* LaPd2Ge2 [I4/mmm]: GGA-PBE volume per atom 19.8 Å³ per atom